Task: estimate the r2SCAN meta-GGA result for CrPt9Zn2 (P4/mmm).
Answer: Zn NQCC (absolute value) 0.364 MHz and highest pure quadrupole resonance frequency of zinc 0.103 MHz

Task: estimate the r2SCAN+rVV10 result for monoclinic Rb2ThBr4Cl2 (C2/m, no. 12).
Answer: Th NQCC (absolute value) 1104 MHz, highest pure quadrupole resonance frequency of thorium 323 MHz, EFG tensor eigenvalue Vzz for Br -2.65 ×10²¹ V/m², electric field gradient asymmetry η at the bromine nucleus 0.92, Br NQCC (absolute value) 19.8 MHz and highest pure quadrupole resonance frequency of bromine 11.2 MHz